Calculated properties

(110) Al$_2$AuSc$_3$ surface in P4/mmm, film 4.8 angstroms in thickness / r2SCAN / surface formation energy: 1.36 J m-2
BiHgAs, (11-20) slab, t ≈ 8 Å, outermost Hg atoms replaced with Zn / r2SCAN / electron affinity (EA): 3.78 eV
As2SeSBr2 in Pm / r²SCAN+D3(BJ) / mean atomic volume: 26.1 Å^3/atom
Cu$_2$Ge in P4/nmm, neutral Ge$_{\mathrm{i}}$, Cu-rich environment, 24 atoms per supercell / PBEsol (remark: doubtful: the cell, or its vacuum, may be too small for this result) / defect formation energy: 1.09 eV
Nb$_3$B$_2$ in P4/mbm, Ge$_{\mathrm{Nb}}$ (6-fold site), site fraction 1/18 / r2SCAN / mean density of states in a window of roughly ±0.4 eV centred on E$_F$: 0.319 states/eV per atom
Co$_2$Cr$_2$VTa$_3$ in I4mm / r2SCAN / density: 12.34 g/cm^3 / mean NN distance: 2.580 Å / a: 4.297 Å / c: 11.89 Å / average distance from Ta to its 14 nearest neighbors: 2.791 Å / average distance from V to its 14 nearest neighbors: 2.772 Å
Pt4Ag in I4/m, (100) surface, 9.4 Å film / PBEsol / mean density of states in a window of roughly ±0.2 eV centred on E$_F$: 1.511 states/eV per atom
Nb$_2$Y$_2$C$_3$ in C2/m / r²SCAN+D3(BJ) / mean atomic volume: 15.5 Å^3/atom